First-principles data

EuCa6 in R-3 | MACE-MPA-0 (machine-learned potential) | cell volume per atom: 42.2 A^3/atom
Mn4Cr3Ru in Pmmm | r²SCAN (remark: doubtful) | cell volume per atom: 13.9 A^3/atom
Al3Ga2N3As2 in C2 | PET-OMat-S+D3(BJ) (machine-learned potential) | cell volume per atom: 14.8 A^3/atom
Ag4Al3 in I4/mmm | EAM (force field) | cell volume per atom: 16.7 A^3/atom
TiRh3In2 in P4/mmm | TM | cell volume per atom: 15.9 A^3/atom
La2YAlO6 in P21/c | PBEsol | cell volume per atom: 12.9 A^3/atom
GaBP2 in Cmmm | r2SCAN-L | cell volume per atom: 16.6 A^3/atom
Rb2PtH6 in Fm-3m | HSE06 | cell volume per atom: 17.4 A^3/atom
ordered W0.5Mo0.5S2 in Pc | rev-vdW-DF2 | cell volume per atom: 17.9 A^3/atom
RuPdGa2 in Cmmm | PET-OMAD-S (machine-learned potential) | cell volume per atom: 13.8 A^3/atom
Cd4SeS3 in Amm2 | r²SCAN | cell volume per atom: 27.6 A^3/atom
MnCdAl4O8 in F-43m | MACE-MPA-0 (machine-learned potential) | cell volume per atom: 10.6 A^3/atom
Se2Te in C2 | r2SCAN+rVV10 | cell volume per atom: 28.9 A^3/atom
Ba5Ca in Amm2 | r²SCAN | cell volume per atom: 61.4 A^3/atom
Mg2Sc6O in Fm-3m | r²SCAN | cell volume per atom: 20.9 A^3/atom
PdNi2Zn3 in P4/mmm | r²SCAN | cell volume per atom: 12.4 A^3/atom